DFT results

Within LAK on r2SCAN geometries, a Ga atom (with a share of the trapped electrons; neighbours O at 1.86, 1.87 and 1.88 Å; nearest metal Ga at 2.51 Å; 1.58 Å from the defect) at an O vacancy (charge 0; the missing O was bonded to 2 Ga and 1 Zn; nearest metals Ga at 1.6 Å, Ga at 1.8 Å, Zn at 2.5 Å, Zn at 3.0 Å and Zn at 3.4 Å) in amorphous GaZnO_x (Ga/Zn = 1/5) (remark: such values missed their lab check; a learned potential made the glass) is found to have a quadrupole coupling C_Q of ⁷¹Ga of -11.9 MHz and a field-gradient asymmetry η of 0.27.

A Ga atom (bonded to 4 O at 1.83 to 1.88 Å) (the lower in coupling of 2 such) in amorphous GaZnO_x (Ga/Zn = 2/1) (undefected host, quenched structure no. 8) was studied in HSE06 on r2SCAN geometries (remark: such values missed their lab check; a learned potential made the glass), where its quadrupole coupling C_Q of ⁷¹Ga equals 10.1 MHz.

A Ga atom (neighbours O at 1.88, 1.90, 1.91 and 2.03 Å; H at 1.67 Å; nearest metal In at 2.94 Å; 1.67 Å from the defect) at an O vacancy with one H 2.1 Å away (charge -1; as H on metal; the missing O was bonded to 1 In and 2 Ga; the metals nearest to the vacant site are Ga at 1.4 Å, In at 1.7 Å, Ga at 2.5 Å, Ga at 3.4 Å and Ga at 3.4 Å) in amorphous In-Ga oxide (In:Ga = 1:1) was studied in HSE06 on r2SCAN geometries (remark: such values missed their lab check; a learned potential made the glass; the structure isn't a minimum in HSE06; metals trap two of the electrons, and in HSE06 such forms are almost never as stable as charge +1), where its quadrupole coupling C_Q of ⁷¹Ga equals 19.5 MHz and its field-gradient asymmetry η equals 0.52.

A Ga atom (bonded to 4 O; 3.26 Å from the defect) at an O vacancy holding two H (charge +2; as one H on metal and a hydroxyl; the missing O was bonded to 3 Ga; nearest metals Ga at 1.8 Å, Ga at 1.8 Å, Ga at 2.3 Å, Ga at 2.9 Å and Ga at 3.3 Å) in amorphous Ga2O3 was studied in HSE06 on r2SCAN geometries (remark: such values missed their lab check; a learned potential made the glass), where its quadrupole coupling C_Q of ⁷¹Ga equals 15.0 MHz.

Within LAK on r2SCAN geometries, a Ga atom (bonded to 4 O; 2.84 Å from the defect) at an O vacancy holding one H (charge -1; as H on metal; the missing O was bonded to 1 In and 2 Ga; nearest metals Ga at 1.3 Å, Ga at 1.8 Å, In at 2.4 Å, Ga at 3.1 Å and Ga at 3.6 Å) in amorphous InGaO_x (In/Ga = 1/5) (remark: such values missed their lab check; a learned potential made the glass; the structure isn't a minimum in HSE06; it may ionize in a larger cell; metals trap two of the electrons, and in HSE06 such forms are almost never as stable as charge +1) is found to have a quadrupole coupling C_Q of ⁷¹Ga of 18.7 MHz.

A Ga atom (bonded to 4 O; to 5 O without the defect; 3.44 Å from the defect) at an O vacancy holding one H (charge -1; as H on metal; the missing O was bonded to 2 Ga and 1 Zn; nearest metals Ga at 1.5 Å, Ga at 1.6 Å, Zn at 2.0 Å, Ga at 3.5 Å and Zn at 3.5 Å) in amorphous oxide with a metal composition of In:Ga:Zn = 1:3:2 was studied in r²SCAN (remark: such values missed their lab check; a learned potential made the glass; metals trap two of the electrons, and in HSE06 such forms are almost never as stable as charge +1; the sign means little, as η is near 1), where its quadrupole coupling C_Q of ⁷¹Ga equals -19.7 MHz and its field-gradient asymmetry η equals 0.97.

A Ga atom (bonded to 4 O; 3.71 Å from the defect) at interstitial H (charge +1; as a hydroxyl; nearest metals Ga at 2.4 Å, Ga at 2.4 Å, Ga at 2.8 Å, Zn at 2.9 Å and Ga at 3.0 Å) in amorphous GaZnO_x (Ga/Zn = 5/1) was studied in HSE06 on r2SCAN geometries (remark: such values missed their lab check; a learned potential made the glass), where its quadrupole coupling C_Q of ⁷¹Ga equals 10.6 MHz.

Within LAK on r2SCAN geometries, a Ga atom (bonded to 4 O; 3.81 Å from the defect) at interstitial H (charge +1; as a hydroxyl; nearest metals Ga at 2.4 Å, Zn at 2.7 Å, Ga at 2.8 Å, Zn at 2.8 Å and Ga at 3.4 Å) in amorphous GaZnO_x (Ga/Zn = 1/1) (remark: such values missed their lab check; a learned potential made the glass) is found to have a quadrupole coupling C_Q of ⁷¹Ga of -20.1 MHz.